[r²SCAN+rVV10] Zn_4/AlN(10-10) (clean surface), most stable flat-lying geometry: shortest Zn-Zn distance within the cluster = 2.42 Å, shortest distance to a surface N atom = 1.99 Å, net Bader charge on the cluster = 0.45 e, net Hirshfeld spin moment on the cluster = 0.4 μB, adhesion energy against the free cluster frozen in this shape (positive if bound) = 4.18 eV
[r²SCAN+rVV10] cluster of 2 Zn atoms on the bare monoclinic HfO2(-111) surface, most stable flat-lying geometry: shortest Zn-Zn distance within the cluster = 2.48 Å, shortest distance to a surface O atom = 2.04 Å, net Bader charge on the cluster = 0.19 e, net Hirshfeld spin moment on the cluster = 0.0 μB, adhesion energy against the free cluster frozen in this shape (positive if bound) = 1.26 eV